First-principles data

We ran rev-vdW-DF2//r²SCAN+rVV10 on the reaction 1/2 Br2(g) → Br(surface) on initially bare Si0.5Ge0.5(100), with buckled dimers (p(2×2)), after adsorbing 8.2 Br per nm² (simulation cell with a 1.23 nm² cross-section parallel to the surface) (remark: r2SCAN+rVV10 missed its lab check on metals; a rebuilt layer, which a real surface needn't reach; one random arrangement of the alloy) and found that its average ΔE of reaction over the coverage range from zero to the present coverage is -1.70 eV and its mean ΔE_rxn from 6.5 nm⁻² up to this coverage is -0.72 eV.
We ran rev-vdW-DF2//r²SCAN+rVV10 on the reaction F(g) → F(surface) on initially unpassivated aluminum (111) surface with fluorine adsorbed to an areal density of 10.9 atoms/nm² (simulation cell with a 0.83 nm² cross-section parallel to the surface) (remark: r2SCAN+rVV10 missed its lab check; a rebuilt layer, which a real surface needn't reach) and found that its average ΔE of reaction over the coverage range from zero to the present coverage is -5.61 eV.
When the reaction H(g) → H(surface) on monolayer MoS2, after adsorbing 8.6 H per nm² (1.40 nm² cell) is calculated with RPBE//r²SCAN+rVV10 (remark: not checked against measurements; a rebuilt layer, which a real surface needn't reach), the average ΔE of reaction over the coverage range from zero to the present coverage is -1.30 eV.
We ran r²SCAN+rVV10 on the reaction O(g) → O(surface) on initially unpassivated copper (110) surface with oxygen adsorbed to an areal density of 22.3 atoms/nm² (simulation cell with a 0.72 nm² cross-section parallel to the surface) (remark: this method missed its lab check; a rebuilt layer, which a real surface needn't reach; r2SCAN+rVV10's magnetism here may be an artefact) and found that its average ΔE of reaction over the coverage range from zero to the present coverage is -4.43 eV.
We ran r²SCAN+rVV10 on the reaction H(g) → H(surface) on Si(100) slab with H surface coverage of 8.5 atoms per square nanometre, built from the bare p(2×2) surface with buckled dimers (simulation cell with a 1.18 nm² cross-section parallel to the surface) (remark: this method missed its lab check on metals; a rebuilt layer, which a real surface needn't reach) and found that its average ΔE of reaction over the coverage range from zero to the present coverage is -3.22 eV.
When the reaction HCl(g) → HCl(surface, split or whole) on initially adsorbate-free monoclinic HfO2(-111) after uptake of 10.7 HCl per nm² (simulation cell with a 1.31 nm² cross-section parallel to the surface) is calculated with RPBE//r²SCAN+rVV10 (remark: not checked against measurements; a rebuilt layer, which a real surface needn't reach), the average ΔE of reaction over the coverage range from zero to the present coverage is -0.48 eV and the mean ΔE_rxn from 6.9 nm⁻² up to this coverage is -0.17 eV.
When the reaction HF(g) → HF(surface, split or whole) on initially bare bixbyite In2O3(111) surface at an adsorbed HF coverage of 0.6 nm⁻² (simulation cell with a 1.78 nm² cross-section parallel to the surface) is calculated with HSE06//r²SCAN+rVV10 (remark: not checked against measurements), the average ΔE of reaction over the coverage range from zero to the present coverage is -1.85 eV.
When the reaction NH2(surface) + HF(g) → F(surface) + NH3(g) on NH2/NH-terminated a-Si3N4 after NH2 → F exchange at 3.4 sites/nm² (rearranged structure) (simulation cell with a 1.16 nm² cross-section parallel to the surface) is calculated with RPBE//r²SCAN+rVV10 (remark: not checked against measurements; its edge-sharing tetrahedra may be unusually reactive; one patch of a glass that a learned potential made), the average ΔE of reaction over the coverage range from zero to the present coverage is -0.96 eV and the mean ΔE_rxn from 2.6 nm⁻² up to this coverage is -0.64 eV.
We ran rev-vdW-DF2//r²SCAN+rVV10 on the reaction H(g) → H(surface) on initially unpassivated iridium (111) surface with hydrogen adsorbed to an areal density of 23.6 atoms/nm² (simulation cell with a 0.76 nm² cross-section parallel to the surface) (remark: r2SCAN+rVV10 missed its lab check) and found that its average ΔE of reaction over the coverage range from zero to the present coverage is -2.72 eV.
We ran r²SCAN+rVV10 on the reaction HF(g) → HF(surface, split or whole) on fluorinated monoclinic ZrO2(001), with 7.5 bridging F per nm², after adsorbing 5.6 HF per nm² (simulation cell with a 1.07 nm² cross-section parallel to the surface) (remark: not checked against measurements; a rebuilt layer, which a real surface needn't reach) and found that its average ΔE of reaction over the coverage range from zero to the present coverage is -1.51 eV and its mean ΔE_rxn from 3.7 nm⁻² up to this coverage is -1.38 eV.
We ran RPBE//r²SCAN+rVV10 on the reaction HCl(g) → Cl(surface) + 1/2 H2(g) on initially unpassivated ruthenium (0001) surface with chlorine adsorbed to an areal density of 4.0 atoms/nm² (simulation cell with a 0.76 nm² cross-section parallel to the surface) (remark: r2SCAN+rVV10 missed its lab check) and found that its average ΔE of reaction over the coverage range from zero to the present coverage is -1.12 eV.
We ran rev-vdW-DF2//r²SCAN+rVV10 on the reaction HF(g) → HF(surface, split or whole) on restructured a-SiO2 with F after adsorption of 0.7 HF molecules per nm² (simulation cell with a 1.45 nm² cross-section parallel to the surface) (remark: not checked against measurements; a rebuilt layer, which a real surface needn't reach; one patch of a glass that a learned potential made) and found that its average ΔE of reaction over the coverage range from zero to the present coverage is -0.97 eV.
We ran RPBE//r²SCAN+rVV10 on the reaction HCl(g) → Cl(surface) + 1/2 H2(g) on initially unpassivated platinum (110) surface with chlorine adsorbed to an areal density of 2.3 atoms/nm² (simulation cell with a 0.87 nm² cross-section parallel to the surface) (remark: r2SCAN+rVV10 missed its lab check; its electronic state is in doubt; r2SCAN+rVV10's magnetism here may be an artefact) and found that its average ΔE of reaction over the coverage range from zero to the present coverage is -0.68 eV.
When the reaction 1/2 N2(g) → N(surface) on N-covered RuAl(110) at a coverage of 4.0 N atoms/nm², starting from the clean surface (simulation cell with a 1.00 nm² cross-section parallel to the surface) is calculated with RPBE//r²SCAN+rVV10 (remark: r2SCAN+rVV10 missed its lab check; r2SCAN+rVV10's magnetism here may be an artefact), the average ΔE of reaction over the coverage range from zero to the present coverage is -0.34 eV and the mean ΔE_rxn from 1.0 nm⁻² up to this coverage is -0.31 eV.
When the reaction O(surface) + 2 HF(g) → 2 F(surface) + H2O(g) on initially bare wurtzite ZnO(10-10), after replacing 6.0 O per nm² by 2 F each (1.34 nm² cell) is calculated with HSE06//r²SCAN+rVV10 (remark: not checked against measurements), the average ΔE of reaction over the coverage range from zero to the present coverage is -1.69 eV and the mean ΔE_rxn from 4.5 nm⁻² up to this coverage is -2.46 eV.
When the reaction Cl(g) → Cl(surface) on Mo(110), with half a layer of O in threefold hollows (2×1), after adsorbing 14.3 Cl per nm² (1.12 nm² cell) is calculated with r²SCAN+rVV10 (remark: this method missed its lab check; a rebuilt layer, which a real surface needn't reach), the average ΔE of reaction over the coverage range from zero to the present coverage is -2.92 eV.